Computed values

TaWS4 [Pmma], treated as non-magnetic by r2SCAN+rVV10 => formation energy -1.0 eV per atom
LaAuRuO4 [Pmc21] by r2SCAN+U => formation energy -1.9 eV per atom
MgAlPO [Pca21] by r2SCAN+rVV10 => formation energy -1.8 eV per atom
LiPt2Ga [Fm-3m] by r2SCAN => formation energy -0.8 eV per atom
YAlO3 [Pnma] by r2SCAN => formation energy -3.6 eV per atom [experimental value: formation enthalpy = -1813.4 kJ/mol, or -3.7589 eV/atom (perovskite, 298 K)]
ZrMo2N4 [Pbcm] by r2SCAN => formation energy -1.1 eV per atom
HfTi8PbSi2C6 [P-3m1] by r2SCAN => formation energy -0.9 eV per atom
tetragonal PdBi2 by r2SCAN => formation energy -0.2 eV per atom
Ti3Ta3N5 [C2/m] by r2SCAN => formation energy -1.5 eV per atom
Ni2Cu3Bi3 [Cmcm] by r2SCAN+rVV10 => formation energy 0.2 eV per atom
ZnSbCl7 [P-1] by r2SCAN+rVV10 => formation energy -1.1 eV per atom
Sc4Mg3Ag3 [R-3m] by r2SCAN => formation energy -0.2 eV per atom
GeWO5 [Pc], treated as non-magnetic by r2SCAN+rVV10 => formation energy -2.0 eV per atom
Li3In2Se4F [Cm] by r2SCAN => formation energy -1.5 eV per atom
Na3Os5Pb2 [P21/c] by r2SCAN => formation energy 0.0 eV per atom
ZnO [P42/mcm] by r2SCAN => formation energy -1.2 eV per atom [experimental value: ZnO (P63mc): formation enthalpy = -348.28 kJ/mol (298.15 K)]